Compound & Symmetry & System & Method & Result \\
\hline
Sc$_{3}$Ru$_{2}$Al (110) & P4/mmm & 4.6 Å film & DFT (r2SCAN) & average nearest-neighbor distance 2.630 Å; film thickness (nucleus to nucleus) 2.393 Å; shortest nearest-neighbor distance 2.556 Å \\
In3GaNAs3 & Cm & (010) surface, 10.1 Å film & DFT (r2SCAN) & average nearest-neighbor distance 2.298 Å; film thickness (nucleus to nucleus) 9.105 Å; shortest nearest-neighbor distance 1.850 Å \\
La$_{2}$AuGe (110) & P4/mmm & 10.3 Å film & DFT (r2SCAN) & average nearest-neighbor distance 3.110 Å; film thickness (nucleus to nucleus) 8.467 Å; shortest nearest-neighbor distance 3.071 Å \\
Hf$_{2}$RuSi$_{2}$ (100) & P4/mbm & 18.8 Å film & DFT (r2SCAN) & average nearest-neighbor distance 2.536 Å; film thickness (nucleus to nucleus) 17.76 Å; shortest nearest-neighbor distance 2.412 Å \\
ordered W$_{0.5}$Mo$_{0.5}$Se$_{0.5}$Te$_{1.5}$ & Pmn2$_{1}$ & two-dimensional crystal, 2 layers & r2SCAN+rVV10 & average nearest-neighbor distance 2.629 Å; thickness excluding van der Waals radii 10.69 Å; average layer spacing d$_{avg}$ 7.023 Å \\
tetragonal scheelite BiVO4 & I41/a & (101) surface, 9.3 Å film & DFT (r2SCAN) & average nearest-neighbor distance 1.787 Å; film thickness (nucleus to nucleus) 8.517 Å; shortest nearest-neighbor distance 1.646 Å \\
Rb$_{2}$LiCrI$_{6}$ & - & (10$\bar{1}$0) thin film, about 14 Å thick (on the ordered crystal's own axes), with Br for the outermost I & DFT-PBEsol & average nearest-neighbor distance 2.847 Å; thickness excluding van der Waals radii 10.72 Å; nearest-neighbour separation between a substitutional atom and the host film 2.491 Å \\
TaGeSb & - & (100) thin film, about 7 Å thick (on the ordered crystal's own axes), with Zr for the outermost Ta & DFT-PBEsol & average nearest-neighbor distance 2.733 Å; thickness excluding van der Waals radii 5.613 Å; nearest-neighbour separation between a substitutional atom and the host film 2.704 Å \\